First-principles data

Crystal, System, Functional, Remark, Result
a-SiO2 terminated by OH at an areal density of 4.1 nm⁻², "band of the umbrella of CH3 bonded to N (mixed with the antisymmetric deformation of CH3 bonded to N; 4 modes per cell) at the reacting site before the step O-H* + O-Hf(C5H5)(NMe2)2* → (O)2Hf(C5H5)(NMe2)* + HNMe2 (earlier: HfCp(NMe2)3 binds at O-H and loses NMe2 as HNMe2), 1.5 nm² cell", rev-vdW-DF2, "not checked against measurements; one small patch, and a learned potential made the glass", "infrared intensity (per cell, field normal to the surface) 2.1 km/mol"
β-Si3N4(0001) with 6.0 NH2 and 6.0 NH per nm², "band of the Si-N stretch of NH2 bonded to Si (mixed with the motion of the slab's own bonds; one mode per cell) at the reacting site before the step N-MoF5* + N2H4 → N-MoF4(NHNH2)* + HF (earlier: MoF6 binds at N-H and loses F as HF; one surface proton had also moved), 1.5 nm² cell", rev-vdW-DF2, "not checked against measurements; less sure, as it couples to atoms that were held", "infrared intensity (per cell, field normal to the surface) 14 km/mol"
hydroxylated alpha-Al2O3 (0001) carrying 15.3 × 10¹⁴ bridging OH/cm², "band of the O-H stretch of OH bonded to two Al (the lower in wavenumber of 2 such; 2 modes per cell) at the reacting site before the step O-H* + Hf(MeCp)2Me(OMe) → O-Hf(MeCp)2(OMe)* + CH4, 1.4 nm² cell", rev-vdW-DF2, not checked against measurements, "infrared intensity (per cell, field normal to the surface) 13 km/mol"
"Si(100)-(2×1):H,OH (one of each per dimer, OH at the same end of every dimer in a row)", "band of the rock of CH3 bonded to N (mixed with the rock of CH3 bonded to C; the lower in wavenumber of 2 such; 4 modes per cell) at the reacting site after the step O-H* + Hf(NEtMe)4 → O-Hf(NEtMe)3* + HNEtMe, 1.2 nm² cell", DFT-PBEsol, "not checked against measurements; the product may have lower forms; rough, from few k-points", "infrared intensity (per cell, summed over both in-plane directions) 20 km/mol"
clean Si0.25Ge0.75(001)-2×1, "band of the antisymmetric deformation of GeH3 bonded to Si (2 modes per cell) at the reacting site after the step GeH4(g) → GeH3* + H* (at the two atoms of one dimer (bare Si and bare Si)), 2.5 nm² cell", DFT-PBEsol, not checked against measurements; the product may have lower forms, "infrared intensity (per cell, field normal to the surface) 1.7 km/mol"
a-HfO2 terminated by OH at an areal density of 6.7 nm⁻², "band of the bend of OH bonded to Hf (mixed with the bend of OH bonded to two Hf; the higher in wavenumber of 2 such; one mode per cell), 1.2 nm² cell", r2SCAN+rVV10, "not checked against measurements; one small patch, and a learned potential made the glass", "infrared intensity (per cell, field normal to the surface) 33 km/mol"
(10-10) face of AlN whose topmost Al atoms each carry one NH2 and whose topmost N atoms each carry one H, "band of the antisymmetric N-H stretch of weakly hydrogen-bonded NH2 bonded to Al (2 modes per cell) at the reacting site before the step N-H* + SiMe3(NMe2) → N-SiMe3* + HNMe2, 0.9 nm² cell", DFT-PBEsol, "not checked against measurements; rough, from few k-points", "infrared intensity (per cell, summed over both in-plane directions) 49 km/mol"
"Ge(100)-(2×1):H,OH (one of each per dimer, OH at the same end of every dimer in a row)", "band of the bend of OH bonded to Ge (the lower in wavenumber of 2 such; one mode per cell) at the reacting site after the step O-H* + SiMe3(NMe2) → O-SiMe3* + HNMe2, 1.3 nm² cell", DFT-PBEsol, "not checked against measurements; the product may have lower forms; rough, from few k-points", "infrared intensity (per cell, summed over both in-plane directions) 170 km/mol"